First-principles data

With HISS, we obtain for Fe on a lattice site in cubic diamond (carbon) (spin state with total moment 0 μB for defect charge 0 and 1 μB for defect charge -1) (remark: this method missed its lab check) a trap level Et − Ev (0/-) of 4.21 eV and a trap depth Ec − Et (0/-) of 1.81 eV.